Calculated properties

Crystal, Symmetry, Case, Method, Remark, Result
pristine AlN(10-10), -, "C atom (bonded to H, N and C; one of 2 alike) of intact adsorbed pyridine, at a coverage of 1.08/nm²", r2SCAN on r2SCAN+rVV10 geometries, -, initial-state Bader charge of C (no core hole) 0.45 e; spread of the C 1s initial-state shifts across like atoms (highest minus lowest) 0.11 eV
zinc-blende indium monophosphide, "F-43m, no. 216", "diffusion of the Ge_In-Vac_In complex, path: the lowest for long-range travel, charge -2", DD-r2SCAN, -, migration energy 2.72 eV
reaction CH2C(CH2)CHO* + O* → CH2C(CH2)CO* + OH* on the Ru(10-11) surface, -, -, harmonic transition-state theory on optB88-vdW//rev-vdW-DF2, the same calculation in rev-vdW-DF2 missed its lab check on barriers, "lg(kf/s⁻¹) at 200 °C, site-normalised, unit coverages -0.9; lg(kf/s⁻¹) at 300 °C, site-normalised, unit coverages 1.6; lg(kf/s⁻¹) at 400 °C, site-normalised, unit coverages 3.3; log₁₀(k_−1/s⁻¹), reverse step, per site with θ = 1 for each reacting adsorbate, T = 300 °C 5.2"
β-Si3N4, P63/m, "Ta on Si's site, charge +1", HSE06, its small supercell probably lowers the symmetry, on-site force constant of Ta along the softest direction 37.2 eV/Å²; intermediate principal on-site spring constant k_mid of tantalum 45.6 eV/Å²; on-site force constant of Ta along the stiffest direction 54.3 eV/Å²
V adatom on a free-standing 1T-PtSe2 monolayer containing a single top-layer Se vacancy, -, -, HSE06+rVV10 on r2SCAN+rVV10 geometries, the same calculation in r2SCAN+rVV10 missed its lab check, "energy of the transition state for crossing the sheet, with the free atom as zero -2.34 eV; transition-state energy for passing through the sheet, relative to an adatom on the pristine sheet 0.35 eV"
vitreous Al2SiO5, -, "reaction Al-O + H2O → Al-OH + H-O of one molecule with one Al-O bond, product structure, from one representative bond of length 1.8 Å between the attacked Al (bound to 4 O) and the departing O (bound to 3 Al, at 123° and 127° to the bond)", r2SCAN+rVV10, a learned potential made the glass; other bonds change too; the attacked bond doesn't fully break, net Bader charge of the aluminum atom under attack 2.52 e; q_Bader(leaving O) -1.56 e; net atomic charge of the molecule's O from Bader analysis -1.51 e; q_Bader(transferred H) 0.66 e
gaseous acac, -, name: the neutral radical of the acetylacetonato ligand, binary-encounter-Bethe (BEB) theory on Hartree-Fock orbitals with an ωB97M-V threshold, not checked against measurements, Maxwell-averaged electron ionisation rate coefficient ⟨σv⟩ at Te = 2 eV 1.3e-16 m³/s; Maxwell-averaged electron ionisation rate coefficient ⟨σv⟩ at Te = 3 eV 1.3e-15 m³/s; Maxwell-averaged electron ionisation rate coefficient ⟨σv⟩ at Te = 5 eV 1.1e-14 m³/s; Maxwell-averaged electron ionisation rate coefficient ⟨σv⟩ at Te = 10 eV 7e-14 m³/s
previously adsorbate-free (110) face of GaAs loaded with 4.4 HF per square nanometer, -, in-plane supercell area: 1.35 nm2, r2SCAN+rVV10, from a provisional projection, average F–Ga ICOHP of added F bonded to 1 Ga -6.57 eV; average F–Ga ICOBI of added F atoms coordinated to 1 Ga 0.65